Simulation summary

With SevenNet-0 (machine-learned potential), we obtain for Na2AgCuO4 (sodium silver copper oxide) (space group Amm2) a modulus of rigidity (Hill average) of 12.28 GPa and a VRH-averaged elastic modulus E of 33.41 GPa.